[r2SCAN on r2SCAN+rVV10 geometries] amorphous InGaZnO₄ surface with OH at an areal density of 6.9 nm⁻², Ta atom (in C8H19N2Ta; bonded to 2 N, and to 3 O of the surface) of the adsorbed product of the step O-H* + O-Ta(NtBu)(NEt2)2* → (O)2Ta(NtBu)(NEt2)* + HNEt2 (earlier: Ta(NtBu)(NEt2)3 binds at O-H and loses NEt2 as HNEt2), coverage 0.86 per nm² (remark: one small patch, and a learned potential made the glass; the surface is metastable, as it has a lower form; the product may have lower forms): Bader charge on Ta in the ground state = 2.53 e, Bader atomic charge q(Ta) in the core-hole final state, hole charge counted = 2.35 e, adsorbate's uptake of Bader electrons in response to core ionisation (overstates the charge transfer) = 0.42
[r2SCAN on r2SCAN+rVV10 geometries] adsorbate-free Ta(110), surface Ta atom (bonded to H and 10 Ta; level with the adsorbate-free surface's top heavy atom) beside the adsorbed product of the step Hf(NMe2)4 → Hf(NMe2)3* + NMe2*, coverage 0.81 per nm² (remark: the product may have lower forms): Bader charge on Ta in the ground state = -0.09 e, Bader atomic charge q(Ta) in the core-hole final state, hole charge counted = -0.76 e
[DFT (r2SCAN)] m-HfO₂, pair made of Ta on the Hf site and In on the Hf site, charge 0, atom: Ta with 7 O at 1.93 to 2.22 Å, part of the defect: ground-state Bader charge of Ta = 2.93 e
[r2SCAN+rVV10] one Ta atom on free-standing monolayer 1H-MoSe2 with two neighbouring empty Se columns, where it lands: net atomic charge of Ta from Bader analysis = 0.96 e, atomic moment of tantalum by Hirshfeld analysis = 0.02 Bohr magnetons, total spin moment of the cell = 1 Bohr magnetons, minimum Ta–Mo separation = 2.50 Å, minimum Ta–Se separation = 2.59 Å
[r2SCAN on r2SCAN+rVV10 geometries] surface-hydroxylated bixbyite-structured In₂O₃(111) bearing 3.4 bridge-bonded OH per nm², Ta atom (in C8H24N4Ta; bonded to 4 N, and to O of the surface) of the adsorbed product of the step O-H* + Ta(NMe2)5 → O-Ta(NMe2)4* + HNMe2, coverage 0.56 per nm² (remark: the product may have lower forms): Bader charge on Ta in the ground state = 2.60 e, Bader atomic charge q(Ta) in the core-hole final state, hole charge counted = 2.36 e, adsorbate's uptake of Bader electrons in response to core ionisation (overstates the charge transfer) = 0.35
[r2SCAN on r2SCAN+rVV10 geometries] distorted, bare (100) slab of cubic TaN, surface Ta atom (bonded to 5 N, and to As of the adsorbate; 0.6 Å below the adsorbate-free surface's top heavy atom) beside intact adsorbed AsH3, coverage 0.65 per nm² (remark: the thin slab distorts; the surface is metastable, as it has a lower form; at best metastable, as a reacted form is lower): Bader charge on Ta in the ground state = 1.78 e, Bader atomic charge q(Ta) in the core-hole final state, hole charge counted = 1.27 e
[DFT (r2SCAN)] TiN(001)–amorphous Ta₂O₅–TiN(001) junction, Ta atom (bonded to 7 O at 1.84 to 2.75 Å; 4.8 Å into the amorphous Ta2O5 from the electrode's outer plane) in a stack (remark: one small model of the interface): Bader charge on Ta in the ground state = 2.97 e